Computed values

Q: What does r²SCAN+rVV10 give for Li3Be2I7 (Cmce)?
A: The magnetic moment is 0.00 Bohr magnetons per atom.

Task: estimate the PBEsol with the coupling to phonons result for Na2PdAg3 (R-3m).
Answer: Sommerfeld constant γ 4.21 mJ/(mol K²)

Q: What does r²SCAN, of the electrons alone, at long wavelengths give for lithium borofluoride (LiBF4) (Cmcm)?
A: The n is 1.356 and the linear birefringence is 0.002.

Q: What does r2SCAN give for LiMoN2 (R-3m)?
A: The volume per atom is 9.6 Å^3/atom.

Task: estimate the r2SCAN result for PtCd3 (I4/mmm).
Answer: mass density 11.97 g/cm³, E_hull (compound itself excluded from the hull) 53 meV per atom, cohesive energy 2.47 eV per atom and DOS at the Fermi level 0.28 per eV per atom

Task: estimate the r2SCAN result for BaNiSn3 (I4mm).
Answer: intrinsic (phonon-limited) resistivity along the easy transport direction at 300 K 18.49 μΩ cm, resistivity anisotropy ρ_max/ρ_min 1.44, electrical resistivity due to phonon scattering at 77 K, calculated with Ziman's formula and the r2SCAN functional 4.00 μΩ cm, temperature coefficient of resistivity (TCR) due to electron-phonon scattering at 300 K, calculated with r2SCAN 0.348 % per K, τ_Drude (300 K, r2SCAN) 13.5 fs and ħω_p (r²SCAN) 4.19 eV

Task: estimate the r2SCAN result for CaPdBr6 (R-3).
Answer: principal component of the electric field gradient at the bromine nucleus 55.25 10²¹ V/m², asymmetry parameter of the electric field gradient at the bromine site 0.26, bromine-79 nuclear quadrupole resonance (NQR) frequency 208.5 MHz and ⁷⁹Br quadrupolar coupling constant C_Q 412.4 MHz

Q: What does r²SCAN+rVV10 give for ordered Cs0.5Rb0.5Cl (P4/mmm)?
A: The volume per atom is 31.7 Å^3/atom.

Task: estimate the r²SCAN, of the electrons alone, at long wavelengths result for TlGaTe2 (I4/mcm).
Answer: linear birefringence 0.162 and n 3.427

Q: What does r2SCAN give for Y2Be3Si6O18 (P6/mcc) (remark: without LO-TO splitting)?
A: The highest-frequency Γ mode without LO–TO splitting is 1189 1/cm.

Q: What does r2SCAN give for GaHf2GeTe2 (P-4m2)?
A: The electrical resistivity of a square nanowire 8 nm wide at 300 K (r2SCAN) is 45.8 μΩ cm.

Task: estimate the anisotropic Eliashberg theory in PBEsol result for RuRhAs2 (Pmn2_1).
Answer: T_c (aniso. Eliashberg) 1.0 K